DFT results

Task: estimate the r2SCAN meta-GGA result for LaPuO5 (C2/c).
Answer: c-axis electron effective mass 2.0 m₀, b-axis electron effective mass 3.7 m₀ and electron effective mass perpendicular to the bc plane 18 m₀

Task: estimate the r2SCAN meta-GGA result for La2RhPd3In2 (P3m1).
Answer: free-carrier plasma energy without interband screening 4.19 eV, smallest eigenvalue of the unscreened plasma frequency tensor 3.04 eV, lowest bulk plasmon energy 11.46 eV, LSPR quality factor −ε′/ε″ (λ = 633 nm) 0.31, solar absorptance at zero transmittance 40 % and T_vis of a 10 nm film 38 %